Simulation summary

When Rb2CoFeSe4 [Fddd] is calculated with r²SCAN+rVV10, the net spin moment is 0.1 μB per atom.